At the PET-OMAD-S (machine-learned potential) level, ordered PtGe0.5Si0.5 (space group Pmn2_1, no. 31) shows a lowest optical phonon frequency at Γ (imaginary shown as negative) of 30.74 cm⁻¹.
At the DFT (PBEsol) level, an As dopant on a P site (3-fold site) in NiMoP (space group P-62m, no. 189) (16.7% As doping) shows a lattice constant a of 5.825 angstrom, a lattice constant c of 3.729 angstrom, a mean distance between the dopant and its 3 nearest neighbours of 2.286 angstrom and a relative change in volume per atom of 1.650 %.
At the RPBE level, a (110)-oriented surface of sodium metathioborate (space group P2_1/c, no. 14) (film 8.5 angstroms in thickness) shows a theoretical Eg of 2.08 eV.
According to WC, a neutral C interstitial in fluorite-type LuH2 (space group Fm-3m) (24-atom cell) has a density of states N(E) averaged over approximately EF ± 0.4 eV of 0.128 states/eV per atom.
According to HSE06@PBE, a (11-20)-oriented surface of ordered Si0.5Sn0.5 (space group P6_3mc, no. 186) (slab thickness 6.3 Å, H-passivated) has a CBM depth below vacuum of 2.82 eV.
According to r2SCAN meta-GGA, a neutral O vacancy (next to 2 Hf and 1 V) in VTiHf2O8 (space group P1, no. 1) (36 atoms per supercell) has an average outward breathing displacement of the defect's nearest neighbours of 0.004 angstrom and a maximum host-atom displacement of 0.230 angstrom.
According to DFT (PBEsol), a neutral I vacancy in γ-copper(I) iodide (32 atoms per supercell) has an average outward breathing displacement of the defect's nearest neighbours of 2.401 angstrom and a maximum host-atom displacement of 2.401 angstrom.
At the DFT (PBEsol) level, a neutral O interstitial in Rh3Si2 (space group P-3m1, no. 164) (supercell of 30 atoms, under silicon-rich conditions) (remark: doubtful) shows a formation enthalpy of 1.33 eV.